First-principles data

## Ag<sub>3</sub>BiTe<sub>4</sub> in C2/m
r²SCAN+rVV10 results
E<sub>form</sub>: -0.08 eV/atom

## B2 ScMg, (100) surface plane
r2SCAN results
OH adsorption energy (r2SCAN): -2.52 eV

## ordered InSb<sub>0.5</sub>As<sub>0.5</sub> in P-4m2
r2SCAN results
G-modulus: 25 GPa
tensile modulus: 64 GPa

## Cu<sub>16</sub>Cd<sub>8</sub>Sn<sub>7</sub>ReTe<sub>16</sub>S<sub>16</sub> in Fmm2
r²SCAN+rVV10 results
G-modulus: 21 GPa
tensile modulus: 57 GPa

## TeSe in P1, Al<sub>i</sub> center
r²SCAN+rVV10, against HSE06's band edges results
depth of the defect's deepest level from the nearer band edge: 0.43 eV

## Ca<sub>2</sub>GdO<sub>3</sub> in P-3m1
r²SCAN+rVV10 results
average volume per atom: 13.8 Å³/atom

## La<sub>4</sub>Ge<sub>7</sub> in C222<sub>1</sub>, (023) surface plane
r2SCAN results
surface energy σ: 0.78 J/m²

## Ca<sub>2</sub>YNbO<sub>6</sub> in P2<sub>1</sub>/c
HSE06 results
theoretical VBM–CBM gap: 5.04 eV

## Ti3Si in P42/n
r2SCAN results
mean E<sub>vac</sub> for a set of vacancies: 2.63 eV

## Mg4CdTe5 in P3m1
r²SCAN+rVV10 results
theoretical VBM–CBM gap: 2.13 eV

## Ir<sub>4</sub>Ge in Cmmm
r2SCAN results
average volume per atom: 15.3 Å³/atom

## Sc4O in P2/m
r2SCAN results
G-modulus: 47 GPa
tensile modulus: 118 GPa

## Sc3Sb2Te in Immm, interstitial F
r2SCAN results
E<sub>b</sub> of one added F atom: 3.04 eV
partial atomic volume of a single added F atom: 9.3 Å^3
ΔM<sub>tot</sub> of the cell on adding one F atom: 0.00 Bohr magnetons

## tungsten tetraboride in P6<sub>3</sub>/mmc, face: (1 0 0), rich: B
PBEsol results
(100) surface energy γ for the lowest-energy termination at the boron-rich limit: 3.07 J/m²
(100) work function (most stable termination, B-rich limit): 5.26 eV

## CsAg<sub>2</sub>BiS<sub>3</sub> in P2<sub>1</sub>/c
r²SCAN+rVV10 results
E<sub>form</sub>: -0.59 eV/atom

## MoNiB<sub>2</sub> in Pnma
r2SCAN results
crystal density: 8.05 g/cm3
energy above the convex hull of competing phases: -3 meV atom⁻¹
crystal binding energy relative to isolated atoms: 6.08 eV/atom
DOS at the Fermi level: 0.28 per eV per atom